Calculated properties

formula  system  method  remark  result
Ti(N(CH3)2)2 adsorbed on Si-terminated C54-TiSi2(111)  -  rev-vdW-DF2  this method missed its lab check  formation energy w.r.t. Ti(s) + CH$_{4}$(g) + NH$_{3}$(g) + H$_{2}$(g) 1.28 eV
Ru(EtCp) adsorbed on Ru(10-15)  -  optB88-vdW//rev-vdW-DF2  the same calculation in rev-vdW-DF2 missed its lab check  formation energy relative to Ru(s), CH$_{4}$(g) and H$_{2}$(g) 4.40 eV
Mo(CH2CHCH2)Cp(CO) adsorbed on Mo(321)  -  RPBE//rev-vdW-DF2  the same calculation in rev-vdW-DF2 missed its lab check  formation energy w.r.t. Mo(s) + CH$_{4}$(g) + H$_{2}$O(g) + H$_{2}$(g) 9.21 eV
Rh(cyclo[CH2CHCHCHCHCH])(MeCp) adsorbed on Rh(111)  -  r²SCAN+rVV10//rev-vdW-DF2  the same calculation in rev-vdW-DF2 missed its lab check; the slab's lower magnetic state isn't used  formation energy relative to Rh(s), CH$_{4}$(g) and H$_{2}$(g) 10.89 eV
SiClN(C(CH3)(NCH3))(CH3) adsorbed on Ru/Si-terminated CsCl-type RuSi(110)  -  optB88-vdW//rev-vdW-DF2  the same calculation in rev-vdW-DF2 missed its lab check  formation energy referenced to gas-phase CH$_{4}$, NH$_{3}$, SiH$_{4}$, HCl and H$_{2}$ 1.13 eV
CH adsorbed on Al-terminated θ-CuAl2(001)  -  r²SCAN+rVV10//rev-vdW-DF2  the same calculation in rev-vdW-DF2 missed its lab check  formation energy ΔE$_{f}$ with respect to gaseous CH$_{4}$ and H$_{2}$ 0.80 eV
O-site F in amorphous Ga-Zn mixed oxide ([Ga]:[Zn] = 1:5)  site: O, original bonds: Zn 1.96/2.00/2.02/2.03 Å, Fermi level: CBM, reference states: ½F$_{2}$ and ½O$_{2}$  HSE06 (relaxed in HSE06)  a learned potential made the glass; not checked against measurements; one site in one model; the ion has left its site, so it's more like an interstitial near a neutral vacancy  formation energy of the defect in the -1 charge state 0.60 eV
chlorine interstitial (Cl_i) in a-InGaZnO$_{4}$ quenched at a rate of 270 K/ps  at a site where it rests at charge -1 as a chloride ion, with Cl bonded to Zn at 2.39 Å, In at 2.53 Å, Ga at 2.57 Å, Fermi level at the conduction band minimum, against ½Cl2  HISS  a learned potential made the glass; not checked against measurements; one site in one model; includes a lasting rearrangement of the glass  formation energy of the defect in the -1 charge state -1.79 eV
CH$_{3}$CH$_{2}$O/Ir(111) adsorption system  -  r²SCAN+rVV10//rev-vdW-DF2  the same calculation in rev-vdW-DF2 missed its lab check  formation energy E$_{f}$ with respect to gaseous CH$_{4}$, H$_{2}$O and H$_{2}$ 1.48 eV
self-trapped holes (a peroxide at charge +2) in amorphous In-Ga-Zn oxide (In:Ga:Zn = 2:3:1)  mean over sites at the top of the valence band, Fermi level at the conduction band minimum, against the perfect film  HSE06 (relaxed in HSE06)  a learned potential made the glass; not checked against measurements, and a related check on crystals missed  formation energy of the defect in the +2 charge state 3.75 eV; formation energy of the defect in the +1 charge state 2.19 eV
N occupying the oxygen site in amorphous 2:1:1 In-Ga-Zn oxide  O site with Ga–O = 1.87 Å and In–O = 2.05, 2.14 Å before defect formation, E$_{F}$ = E$_{CBM}$, chemical potentials from ½N$_{2}$ and ½O$_{2}$  r2SCAN meta-GGA  a learned potential made the glass; not checked against measurements, and a related check on crystals missed; a single hole may be bound too weakly; one site in one model  formation energy of the defect in the 0 charge state 4.51 eV
Mo(PF$_{3}$)$_{3}$ on Mo/N-terminated β-Mo$_{2}$N(001)  -  RPBE//rev-vdW-DF2  the same calculation in rev-vdW-DF2 missed its lab check  formation energy w.r.t. Mo(s) + HF(g) + PH$_{3}$(g) + H$_{2}$(g) -4.31 eV
atomic N adsorbed on Si-terminated tetragonal MoSi2(112) precovered with 9.7 N per nm²  lateral cell area: 1.24 nm²  r²SCAN+rVV10//rev-vdW-DF2  the same calculation in rev-vdW-DF2 missed its lab check on clean surfaces; the surface itself rearranges; the layer rearranges into a lower form than its reference; the layer has a lower arrangement that the search missed; may include a further rebuilding of the surface  formation energy ΔE$_{f}$ with respect to gaseous NH$_{3}$ and H$_{2}$ 0.37 eV; shift in adsorption energy vs. the clean surface (positive if weaker) 0.41 eV
N occupying the oxygen site in amorphous 2:1:3 In-Ga-Zn oxide  E$_{F}$ at CBM, vs. ½N$_{2}$ and ½O$_{2}$, original O-site coordination: 1 Ga (1.87 Å) + 3 Zn (1.97, 2.02, 2.20 Å)  r2SCAN meta-GGA  a learned potential made the glass; not checked against measurements, and a related check on crystals missed; a single hole may be bound too weakly; one site in one model  formation energy of the defect in the 0 charge state 4.62 eV
Rh(CH$_{3}$CH(CH$_{2}$)CH$_{3}$)(PF$_{3}$)$_{2}$ adsorbed on a (110)-oriented RhAl substrate with a mixed Al/Rh terminating layer  -  r²SCAN+rVV10//rev-vdW-DF2  the same calculation in rev-vdW-DF2 missed its lab check  ΔE$_{f}$ (vs. Rh(s), CH$_{4}$(g), HF(g), PH$_{3}$(g), H$_{2}$(g)) -3.01 eV
V_O defect in amorphous In-Zn oxide, In/Zn = 1/2  site-averaged, Fermi level at the conduction band minimum (n-type limit), ½O$_{2}$ reference  DD-PBE0  a learned potential made the glass; not checked against measurements; some of its traps are shallow in r2SCAN, and may ionise in a larger cell  formation energy of the defect in the 0 charge state 3.17 eV
interstitial hydrogen near the interface between amorphous Al$_{2}$O$_{3}$ and the underlying amorphous In$_{3}$GaZn$_{2}$O$_{8}$  2.5 Å into the amorphous In3GaZn2O8 from interface 1, bonded to 1 O at charge +1, bonded to 1 O at charge -1, Fermi level at the VBM of amorphous In3GaZn2O8, against H2 molecules  r2SCAN meta-GGA  one site in one model; the H stays a proton, with its electrons on the stack's own atoms; not checked against measurements  formation energy, charge state -1 1.74 eV
F on O's site in amorphous In-Ga oxide (In:Ga = 2:1)  at an O site originally bonded to Ga at 1.92 Å, Ga at 1.94 Å, In at 2.06 Å, Fermi level at the conduction band minimum, against ½F2 and ½O2  r2SCAN meta-GGA  a learned potential made the glass; not checked against measurements; one site in one model; includes a lasting rearrangement of the glass  formation energy of the defect in the +1 charge state -1.98 eV
fluorine interstitial (F_i) in amorphous In-Ga oxide with In:Ga = 1:1  site occupied as fluoride at defect charge -1, F shared by two Ga cations 1.94 and 1.97 Å away, electron chemical potential at the CBM, ½F$_{2}$ reference state  HSE06 hybrid DFT  a learned potential made the glass; not checked against measurements; one site in one model  formation energy of the defect in the -1 charge state -2.88 eV
atomic P adsorbed on Ni/Si-terminated NiSi(111)  -  r²SCAN+rVV10//rev-vdW-DF2  the same calculation in rev-vdW-DF2 missed its lab check  formation energy ΔE$_{f}$ with respect to gaseous PH$_{3}$ and H$_{2}$ -1.31 eV
Cl occupying the oxygen site in amorphous 1:3:2 In-Ga-Zn oxide  fourfold-coordinated O site, originally 1.79 Å from Ga, 1.94 and 2.10 Å from two Zn, 2.41 Å from In, Fermi level at the bottom of the conduction band, ½Cl$_{2}$ and ½O$_{2}$ as references  HSE06 hybrid DFT  a learned potential made the glass; not checked against measurements; one site in one model  formation energy of the defect in the +1 charge state 2.56 eV